| crystal | system | functional | effective coordination number of Tb | mean bond length of Tb [Å] | effective coordination number of Zr | mean bond length of Zr [Å] | effective coordination number of O | mean bond length of O [Å] |
|---|---|---|---|---|---|---|---|---|
| monoclinic (P21/c) ZrO2 with Tb on 18.8% of the cation sites and compensating vacancies on 4.69% of the O sites | stress-free, one quasi-random Zr26Tb6O61 cell | r²SCAN+rVV10 | 6.6 | 2.302 | 6.4 | 2.132 | 3.3 | 2.154 |